Simulation summary

Al3 In2 Pd1 Y3 (10-10) in No. 189 (6.2 Å slab) was studied in GGA-PBEsol, where its γ_surf equals 1.33 J/m². Cu1 Ni1 Ta1 in No. 187 was studied in WC (remark: doubtful: it includes the strain energy of another functional's geometry), where its formation energy equals -0.12 eV per atom. Within GGA-PBEsol, a neutral V_Br center in Br6 Cd1 Cs1 Sc1 in No. 149 (27-atom host supercell) (remark: doubtful: the moment doesn't fit the electron count, so bands are partly filled on this k-mesh) is found to have a net spin magnetisation per cell of 0.750 μB and a largest local magnetic moment (spin contribution) of 0.182 μB. Au2 In3 Ir1 Y3 (10-10) in No. 189 (13.2 Å slab) was studied in r²SCAN, where its mean nearest-neighbour (NN) spacing equals 2.847 Å, its film thickness (nucleus to nucleus) equals 11.50 Å and its minimum nearest-neighbour distance equals 2.732 Å. Within HSE12s, Co1 Ir1 Si1 Ti1 in No. 216 (remark: not the ground state) is found to have a largest local magnetic moment (spin contribution) of 1.869 μB. Within GGA-PBEsol, Co3 Fe1 Ni12 in No. 123 is found to have a formation energy of -0.01 eV per atom. A neutral Mo_Mg center in Mg1 Mo1 Zr2 in No. 123 (vs. pure elements, 32 atoms/cell) was studied in HSE (remark: doubtful: it includes the strain energy of another functional's geometry), where its formation enthalpy equals 1.01 eV. Measurements on Co2Si (Pnma) find a formation enthalpy of -115.4 kJ/mol. α-Co2Si was studied in DFT-LDA (remark: doubtful: it includes the strain energy of another functional's geometry), where its formation energy equals -0.59 eV per atom. Within GAM, a (110) film of MgZnTe2 (about 11 Å thick) is found to have an E_vac − E_CBM of 3.36 eV. Within HSE, a Pb_Ca center in davemaoite (CaSiO3) in No. 221 (dopant: Pb, 25%) is found to have an a-axis lattice constant of 3.603 Å, an avg. dopant–NN distance (12 neighbors) of 2.583 Å and a relative change in mean atomic volume of 3.012 %. Within HSE, Cu substituting for In in InNbO4 in P2/c (25% Cu) is found to have a calculated widest band gap in the vicinity of the Fermi level of 2.411 eV, a calculated gap between the highest occupied and lowest unoccupied levels of 1.973 eV, a net spin magnetisation per cell of 2 μB and a largest local magnetic moment (spin contribution) of 1.112 μB. A neutral C interstitial in Hf4Al3 in Cmmm (28-atom cell, Al-rich) was studied in PET-OMAD-S (machine-learned potential), where its formation enthalpy equals 0.99 eV.